Computed values

| Compound | Symmetry | Method | V/N [A^3/atom] |
|---|---|---|---|
| Ti2Al2C3 | C2/m, no. 12 | MACE-MPA-0 (machine-learned potential) | 11.5 |